Calculated properties

At the ωB97M-V/SMD//B3LYP-D4 level, the first intermediate in the aqueous cleavage of the Ga-As bond of Ga(OH)2(H2O)-AsH2 (a cluster model of GaAs) by acetic acid (3 further explicit waters, etchant at 1 mol/L, a path on which the metal first binds the new group; at this point: with the bond whole and no new group other than water on the metal) shows a bond order (Wiberg) of the Ga–As linkage to the departing fragment of 0.68, an IAO charge on the central Ga atom of 1.19 e and a q_IAO(leaving As) of 0.40 e. According to transition-state theory on rev-vdW-DF2//r2SCAN+rVV10, bis(cyclopentadienyl)dimethylhafnium adsorbed on a full inhibitor layer of aniline (bound by aniline + OH* → C6H6N* + H2O; 4.2 per nm²) on amorphous HfO2 with 6.7 OH per nm² (1.19 nm² cell) (remark: not checked against measurements; one patch of a glass that a learned potential made; with estimated vibrations) has a decadic logarithm of the molecular desorption rate constant in s⁻¹ at 150 °C of 12.3. According to DFT-HSE06, a C dangling bond (backed by three Si) near the interface of nitrided SiO2 on 4H-SiC(11-20) (0.8 Å into the 4H-SiC from interface 2) (remark: one site in one model; one charge is only metastable; this method failed its lab check) has an optical charge-transition level from charge +1 to 0, relative to the 4H-SiC VBM of 0.09 eV, a Franck-Condon shift in the final state of the +1 → 0 charge transition of 0.46 eV and a mass-weighted displacement ΔQ between charge states +1 and 0 of 1.0 amu^½ Å. According to r2SCAN+rVV10, SiH4 on clean Ge(100)-p(2×2) with buckled dimers (coverage 0.78 × 10¹⁴ cm⁻², molecular state) has a Q_Bader(adsorbate), net of 0.03 e and an adsorption-induced vacuum level shift of -0.27 eV. At the PBE0-D3(BJ)//ωB97X-D3(BJ) level, the gas-phase dissociative electron attachment e⁻ + MoMeF3 → MoF3⁻ + CH3 (remark: not checked against measurements; a ground state's spin is unsure) shows a thermochemical onset at 0 K of 1.06 eV. At the scalar-relativistic Hartree-Fock level, the Sc + Xe system (two neutral atoms in free space) (for the lowest-energy unrestricted determinant found) (remark: unlike r2SCAN's) shows a N↑ − N↓ at 1 Å separation of 5 and a N↑ − N↓ at 1.5 Å separation of 3. According to optB88-vdW//rev-vdW-DF2, Al(CH3)Cp adsorbed on Al-terminated Al3Ti(110) (remark: the same calculation in rev-vdW-DF2 missed its lab check) has a formation energy, ΔE_form, using solid Al, CH4 gas and H2 gas as references of 5.12 eV. According to RPBE//rev-vdW-DF2, SiCl2I adsorbed on Si-terminated TiSi2(111) (Strukturbericht C54) (remark: the same calculation in rev-vdW-DF2 missed its lab check) has a ΔE_f [HCl(g)/SiH4(g)/HI(g)/H2(g) reference] of -2.13 eV. According to DFT-r2SCAN, a Ga atom (bonded to 4 O at 1.80 to 1.89 Å) (the lower in coupling of 2 such) in non-crystalline Ga2O3 (quenched structure 3, no defects) (remark: such values missed their lab check; a learned potential made the glass) has a ⁷¹Ga quadrupole coupling constant (C_Q) of -18.9 MHz and an asymmetry parameter of the nuclear quadrupole interaction of 0.89. At the HSE06 on r2SCAN+rVV10 geometries level, polar orthorhombic (Pca21) Hf0.5Zr0.5O2 with Ti on 12.5% of the cation sites (stress-free, one quasi-random Hf14Zr14Ti4O64 cell, lowest unconstrained path found for polarization reversal in 32 formula units) (remark: the saddle is unconfirmed) shows a calculated band gap (at the transition state) of 4.93 eV. According to r2SCAN+rVV10, the reaction O-H* + (O)2Zr(NMe2)2* → (O)3Zr(NMe2)* + HNMe2 (later ligand exchange; following O-H* + Zr(NMe2)4 → O-Zr(NMe2)3* + HNMe2 and then O-H* + O-Zr(NMe2)3* → (O)2Zr(NMe2)2* + HNMe2; the grafted Zr is bonded to two O of the surface) on amorphous SiO2 with 4.1 OH per nm² (1.45 nm² cell) (remark: may be largely strain; one patch of a glass that a learned potential made) has a zero-point vibrational contribution to the energy of reaction to the separated products of 0.01 eV. According to HSE06 on r2SCAN geometries, an O vacancy holding one H (charge 0; as H on metal; the missing O was bonded to 2 Ga and 1 Zn; nearest metals Ga at 1.7 Å, Ga at 1.8 Å, Zn at 2.0 Å, Ga at 3.5 Å and Zn at 3.6 Å) in amorphous 1:3:2 indium-gallium-zinc oxide (remark: not checked against measurements; a learned potential made the glass; this form is never the stable one in HSE06) has a standard deviation of the full EPR spectrum due to In, Ga and H hyperfine splittings of 117.6 mT, an RMS field spread σ_B of the whole In, Ga and H EPR hyperfine pattern about its center of gravity (largest single-nucleus contribution excluded) of 8.8 mT and a spin-density participation ratio normalised to a cell of about 170 atoms of 0.025. At the transition-state theory on r2SCAN+rVV10 level, the reaction AsH3 → AsH2* + H* (opening one of the surface's Si-Ge bonds) on Si0.5Ge0.5(100)-(2×1), with one H on each dimer atom (1.22 nm² cell, gas at 10 Pa) (remark: this method missed its lab check on sticking probabilities; one random arrangement of the alloy) shows a log10 of the prefactor of the reaction from the adsorbed state in s⁻¹ at 250 °C of 11.4 and a log k (base 10, k in s⁻¹) for the surface reaction from the adsorbed state at 250 °C of -6.0. According to rev-vdW-DF2//r2SCAN+rVV10, W(NtBu)2(NMe2)2 adsorbed on Si(100)-(2×1), with one H on each dimer atom (coverage 0.42 × 10¹⁴ cm⁻², molecular state) (remark: not checked against measurements) has an adsorption energy (negative if bound) of -0.63 eV. At the DFT-r2SCAN level, polar Pca2₁ ZrO2 with cation-site fractions of 6.25% La and 6.25% Nb (zero external stress, single Zr28La2Nb2O64 SQS cell, concerted ferroelectric switching via tetragonal geometry) (remark: not checked against measurements) shows an energy of the polarization-reversed state with respect to the starting state, for a fixed dopant arrangement of -5.8 meV per formula unit and a ½ΔP on switching, c-axis component of 48.7 μC/cm2. According to ωB97X-D3(BJ), gaseous NF2⁺ (singlet, cation of: nitrogen difluoride) has a harmonic frequency ω_1 (of 3 modes, lowest first) of 748 cm^-1, a harmonic frequency ω_2 (of 3 modes, lowest first) of 1311 cm^-1 and a harmonic frequency ω_3 (of 3 modes, lowest first) of 1379 cm^-1.